MnSb, (11-20) film, about 8 Å thick, with Ti for the outermost Mn by PBEsol => net moment 0.9 μB/atom
Fe2AlB2 (Cmmm), (100) surface, 5.8 Å film by LDA => net moment 0.6 μB/atom